DFT results

Within DFT (r2SCAN), Th4Ge3N2(100) surface (space group C2/m) is found to have a surface energy σ of 1.20 J/m^2. CePt2Si2(100) surface (space group P4/nmm) was studied in DFT (r2SCAN), where its surface energy σ equals 1.34 J/m^2. Within DFT (r2SCAN), the (101) surface of Na2BeSnS4 (space group I-4) (remark: perhaps lowered by a distortion) is found to have a surface energy σ of 0.40 J/m^2. Zr8N5(001) surface (space group P-4m2) was studied in r²SCAN+rVV10, where its surface energy σ equals 1.92 J/m^2. Within DFT (r2SCAN), BaMgPF(001) surface (space group P4/nmm) (remark: may be polar) is found to have a surface energy σ of 0.87 J/m^2. Within DFT (r2SCAN), the (001) surface of AlTaO4 (space group C2/m) is found to have a surface energy σ of 0.94 J/m^2. Within DFT (r2SCAN), Ra3Bi2O8(01-15) surface (space group R-3m) is found to have a surface energy σ of 0.51 J/m^2. cryolite-type Na3CuF6(011) surface (space group P21/c) was studied in r²SCAN+U+rVV10, where its surface energy σ equals 0.66 J/m^2. Pd2AuBi(110) surface (space group Fm-3m) was studied in RPBE, where its surface energy σ equals 0.53 J/m^2. Within DFT (r2SCAN), CoIr4(312) surface (space group I4/m) is found to have a surface energy σ of 2.92 J/m^2. Within r²SCAN+U, the (100) surface of Ni2Te3O8 (space group C2/c) is found to have a surface energy σ of 0.52 J/m^2. Mg2ZrIr3(110) surface (space group Cmmm) was studied in DFT (PBEsol), where its surface energy σ equals 2.28 J/m^2. Within DFT (r2SCAN), BeGa2SiN4(103) surface (space group I-4) (remark: may be polar) is found to have a surface energy σ of 2.92 J/m^2. La24BiIn7O48(021) surface (space group Cm) was studied in DFT (r2SCAN), where its surface energy σ equals 0.78 J/m^2. Hf4PdC3(01-18) surface (space group R-3m) was studied in DFT (r2SCAN), where its surface energy σ equals 1.74 J/m^2. Within DFT (r2SCAN), Hf2ReB2(211) surface (space group P4/mbm) is found to have a surface energy σ of 3.22 J/m^2.